Simulation summary

ZrTiSi2 (space group Pmn21), Hf substituting for Zr, 25% Hf; PBE; density of states within about 0.4 eV of the Fermi level: 0.379 states/eV per atom